DFT results

| crystal | symmetry | case | theory | remark | surface energy γ [J m⁻²] |
|---|---|---|---|---|---|
| ZrCuSiAs | P4/nmm | (100) facet, 3.6 Å film | WC | doubtful: it includes the strain energy of another functional's geometry | 1.74 |
| Zr2Ta3 | R-3m | (0001) surface, 4.9 Å film | SevenNet-0 (machine-learned potential) | - | 1.72 |
| PdAuSn8 | C222 | (010) surface, 17.7 Å film | RPBE | doubtful: it includes the strain energy of another functional's geometry | 0.25 |
| HfZrN | Pmn21 | (100) facet, 8.2 Å film | PET-OMAD-S (machine-learned potential) | - | 2.25 |
| ZrS2 | P21/c | (001) facet, 6.2 Å film | DFT-PBE | doubtful: it includes the strain energy of another functional's geometry | 0.56 |
| Ag2NiSn | Pmn21 | (100) facet, 4.6 Å film | DFT (r2SCAN) | doubtful: it includes the strain energy of another functional's geometry | 0.77 |
| In3NP2 | P3m1 | (11-20) surface, 3.9 Å film | DFT (r2SCAN) | - | 0.48 |
| Sn4Ge3 | C2/m | (001) facet, 6.2 Å film | DFT (r2SCAN) | doubtful: it includes the strain energy of another functional's geometry | 0.23 |
| W4Mo | C2/m | (100) facet, 19.3 Å film | MACE-MPA-0 (machine-learned potential) | - | 3.58 |
| PdAu2 | Cmcm | (001) facet, 10.3 Å film | EAM (force field) | - | 1.21 |
| Hf2CoAuSn2 | R3m | (11-20) facet, 6.6 Å film | MACE-MPA-0 (machine-learned potential) | - | 1.43 |
| alpha-Ta2C | - | (10-10) facet, 13.4 Å film | DFT-PBEsol | - | 3.96 |
| CaMgO4 | P21/c | (001) surface, 10.3 Å film | DFT-PBEsol | - | 0.68 |
| AgAuPdSn | Pmn21 | (100) facet, 4.7 Å film | PET-OMat-S (machine-learned potential) | - | 0.66 |
| GeSiN2O | Cm | (010) surface, 6.0 Å film | DFT (r2SCAN) | doubtful: it includes the strain energy of another functional's geometry | 2.04 |
| rock-salt TiN | - | (110) facet, 8.9 Å film | revPBE | doubtful: it includes the strain energy of another functional's geometry | 2.39 |
| ScTlSe2 | R-3m | (11-20) facet, 5.9 Å film | LAK | doubtful: it includes the strain energy of another functional's geometry | 0.57 |
| NbP | I41md | (110) facet, 8.2 Å film | MACE-MPA-0 (machine-learned potential) | - | 1.85 |
| MoGaAs | I4mm | (100) facet, 6.6 Å film | DFT (r2SCAN) | doubtful: it includes the strain energy of another functional's geometry | 1.91 |
| B27 FeB | - | (001) facet, 4.0 Å film | CHGNet 0.3.0 (machine-learned potential) | - | 1.87 |
| gamma-P3N5 | - | (100) facet, 5.2 Å film | LAK | doubtful: it includes the strain energy of another functional's geometry | 1.87 |
| TaNb2N3 | R32 | (10-10) facet, 8.8 Å film | DFT-PBEsol | - | 3.31 |
| beta-TaNO | P21/c | (001) facet, 7.7 Å film | DFT-PBEsol | - | 1.87 |
| Cd5S4Se | Imm2 | (100) facet, 4.2 Å film | DFT (r2SCAN) | doubtful: it includes the strain energy of another functional's geometry | 0.37 |